DFT results

Calculations on the Al4Nb2La (100) surface (I4/mmm) (t_film = 3.5 Å) with HSE03 yield a density of states within about 0.2 eV of the Fermi level of 1.043 states/eV per atom. Calculations on Hf6PdSb (Pm-3) with PET-OMat-S (machine-learned potential) yield a volume of 20.8 Å³/atom. With mBEEF, we obtain for Al3Dy (Pm-3m) a volume of 18.9 Å³/atom. With r2SCAN+D3(BJ)-ATM+SOC, we obtain for a neutral gallium vacancy defect (v_Ga) in GaPtGe (F-43m) (24-atom host supercell) (remark: doubtful) a density of states within about 0.4 eV of the Fermi level of 0.390 states/eV per atom.